DFT results

Hf2TiWNi2Si6 (Cm, monoclinic) by OFR2 (remark: doubtful: it includes the strain energy of another functional's geometry) => ΔE_mix vs. Amm2 HfTiNiSi3 and Amm2 HfWNiSi3 -8.818 meV atom⁻¹